Formula & Space group & System & Method & Remark & Result & measured \\
\hline
Ta$_{2}$WSnTe$_{8}$ & P3m1 & - & vdW-DF3-opt2 & - & electronic density of states near the Fermi level (within about 0.4 eV) 0.571 states/eV per atom & - \\
Y$_{4}$ZrTa$_{3}$As$_{4}$ & C2/m & - & r²SCAN & doubtful & electronic density of states near the Fermi level (within about 0.4 eV) 0.630 states/eV per atom; mixing enthalpy with respect to I4/mmm YZrAs and I4/mmm YTaAs 8.572 meV per atom & - \\
V$_{2}$TiWS$_{8}$ & Pmm2 & - & LDA & - & electronic density of states near the Fermi level (within about 0.4 eV) 0.563 states/eV per atom; spin polarization P close to the Fermi level 6.92 %; highest spin magnetic moment among all atomic sites 0.615 μ_B & - \\
Mn$_{2}$WSi & Ama2 & - & PBEsol+SOC & - & electronic density of states near the Fermi level (within about 0.4 eV) 1.068 states/eV per atom; mixing enthalpy with respect to Pm$\bar{3}$n Mn$_{3}$Si and Pm$\bar{3}$n W$_{3}$Si 35.39 meV per atom & - \\
ZrSe & Cmcm & - & GGA-PBEsol & - & electronic density of states near the Fermi level (within about 0.4 eV) 0.373 states/eV per atom & - \\
Y$_{8}$Si$_{5}$C & I$\bar{4}$ & - & optB88-vdW & - & electronic density of states near the Fermi level (within about 0.4 eV) 0.420 states/eV per atom & - \\
Sn$_{3}$Ge$_{4}$C$_{3}$ & Cm & - & r²SCAN & doubtful: the k-mesh, or the interpolation on it, may be too coarse & electronic density of states near the Fermi level (within about 0.4 eV) 0.214 states/eV per atom & - \\
Sn$_{3}$SiCGe$_{3}$ & Amm2 & - & r²SCAN & - & electronic density of states near the Fermi level (within about 0.4 eV) 0.188 states/eV per atom; ω$_{max}$(Γ) of the simulation cell 495.2 cm-1 & - \\
Au$_{3}$BiSe$_{4}$ & I$\bar{4}$2m & - & r2SCAN+rVV10 & - & electronic density of states near the Fermi level (within about 0.4 eV) 0.552 states/eV per atom & - \\
Si5C & P-6m2 & -3% uniaxial strain along [1-100], other dimensions held & r²SCAN & - & electronic density of states near the Fermi level (within about 0.4 eV) 0.117 states/eV per atom; strain energy 8.607 meV per atom; σ (uniaxial, tension positive) -5.685 GPa & - \\
La2Ru2SiGe & Imma & - & vdW-DF3-opt2 & - & electronic density of states near the Fermi level (within about 0.4 eV) 0.706 states/eV per atom; mixing enthalpy with respect to P4/nmm LaRuGe and P4/nmm LaRuSi -0.287 meV per atom & - \\
ZrTi$_{2}$CuCd$_{2}$ & I4/mmm & - & GGA-PBEsol & - & electronic density of states near the Fermi level (within about 0.4 eV) 1.122 states/eV per atom; spin polarization P close to the Fermi level -3.08 %; highest spin magnetic moment among all atomic sites 0.646 μ_B & - \\
Lu$_{3}$ScB$_{8}$ & P6/mmm & ε$_{biax}$ = +2% in the (11$\bar{2}$0) plane & vdW-DF-cx & - & electronic density of states near the Fermi level (within about 0.4 eV) 0.303 states/eV per atom & - \\
Ti4TaWAl6 & C2/m & - & r2SCAN+D3(BJ)-ATM & - & electronic density of states near the Fermi level (within about 0.4 eV) 0.616 states/eV per atom & - \\
BaCu$_{2}$O$_{3}$ & Cmmm & - & HSEsol & - & electronic density of states near the Fermi level (within about 0.4 eV) 0.209 states/eV per atom & - \\
SrMgAg$_{2}$AlIn & C2/m & - & SOGGA & - & electronic density of states near the Fermi level (within about 0.4 eV) 0.415 states/eV per atom; mixing enthalpy with respect to P$\bar{3}$m1 SrMgAg$_{2}$In$_{2}$ and P$\bar{3}$m1 SrMgAg$_{2}$Al$_{2}$ -0.167 meV per atom & - \\
Bi4Se3 & R-3m & on the lattice of Sb4Se3 & r2SCAN+D4 & - & electronic density of states near the Fermi level (within about 0.4 eV) 0.150 states/eV per atom & - \\
Nb$_{3}$WS$_{8}$ & R3m & - & HSE06+D3(BJ) & - & electronic density of states near the Fermi level (within about 0.4 eV) 0.378 states/eV per atom & - \\
HfWO$_{4}$ & I4$_{1}$md & - & GGA-PBEsol & - & electronic density of states near the Fermi level (within about 0.4 eV) 0.374 states/eV per atom; Voigt–Reuss–Hill shear modulus 90.13 GPa; isotropic Young's modulus in the Voigt–Reuss–Hill (VRH) scheme 241.8 GPa; elastic stiffness constant C$_{11}$ 495.4 GPa; elastic stiffness constant C$_{12}$ 70.14 GPa; elastic stiffness constant C$_{13}$ 196.0 GPa & - \\
Ag4CuAu3Sb4 & I-42m & - & TPSS & - & electronic density of states near the Fermi level (within about 0.4 eV) 0.318 states/eV per atom & - \\
ZnCd$_{3}$Zr$_{4}$Bi$_{4}$ & I4mm & - & BEEF-vdW & - & electronic density of states near the Fermi level (within about 0.4 eV) 0.535 states/eV per atom & - \\
fcc Pt & - & - & r²SCAN & - & electronic density of states near the Fermi level (within about 0.4 eV) 1.487 states/eV per atom; polarization-averaged intraband plasma energy 8.851 eV; orientationally averaged ρλ figure of merit 3.612 10⁻¹⁶ Ω m² & plasma energy 5.15 eV (fcc, optical) \\
Mg$_{4}$Au$_{4}$Al$_{3}$Ga & P$\bar{4}$3m & - & HSE & - & electronic density of states near the Fermi level (within about 0.4 eV) 0.337 states/eV per atom & - \\
WRu$_{2}$Ni & P4/mmm & - & WC & - & electronic density of states near the Fermi level (within about 0.4 eV) 0.721 states/eV per atom & - \\